{"formula": "YSc2Ir3", "sg": "P4/mmm, #123", "case": "(1 1 0) surface, film thickness 6.8 Å", "xc": "DFT-r2SCAN", "surface energy [J/m²]": 1.81}
{"formula": "Cu4As", "sg": "I4/m, #87", "case": "(1 1 0) surface, film thickness 12.3 Å", "xc": "DFT-r2SCAN", "surface energy [J/m²]": 1.40}
{"formula": "La5AgIn4", "sg": "P4/mmm", "case": "(110) surface, 7.8 Å film", "xc": "BEEF-vdW", "remark": "doubtful: it includes the strain energy of another functional's geometry", "surface energy [J/m²]": 0.81}
{"formula": "AgSnSb", "sg": "F-43m", "case": "(110) surface, 9.5 Å film", "xc": "LAK", "remark": "doubtful: it includes the strain energy of another functional's geometry", "surface energy [J/m²]": 0.31}